DFT results

r²SCAN+rVV10 predicts that an antipolar o-HfO2 (010) film (Pbca, freestanding, 6 cation layers thick) (Miller indices referred to a 10.0 × 5.2 × 5.0 Å cell, 2 H2O adsorbed per 50 Å² surface cell on each side) (remark: not checked against measurements) has a deviation of the cation interplanar spacing d_1,2 from its bulk value (planes indexed from the surface, averaged over the two film surfaces) of -1.4 %, a deviation of the cation interplanar spacing d_2,3 from its bulk value (planes indexed from the surface, averaged over the two film surfaces) of 0.4 % and a deviation of the cation interplanar spacing d_3,4 from its bulk value (planes indexed from the surface, averaged over the two film surfaces) of -0.2 %.
r²SCAN+rVV10 predicts that a free-standing (001) film of 8 cation layers cut from tetragonal (P42/nmc) ZrO2 (indexed on a 3.6 × 3.6 × 5.2 Å cell, with 2 × (O replaced by 2 F) on each face per 26 Å² cell) (remark: not checked against measurements; the film left that phase as it relaxed, and what it became depends on the search) has a deviation of the cation interplanar spacing d_1,2 from its bulk value (planes indexed from the surface, averaged over the two film surfaces) of -1.2 %, a deviation of the cation interplanar spacing d_2,3 from its bulk value (planes indexed from the surface, averaged over the two film surfaces) of -2.1 %, a deviation of the cation interplanar spacing d_3,4 from its bulk value (planes indexed from the surface, averaged over the two film surfaces) of -2.0 % and a deviation of the cation interplanar spacing d_4,5 from its bulk value (planes indexed from the surface, averaged over the two film surfaces) of -2.0 %.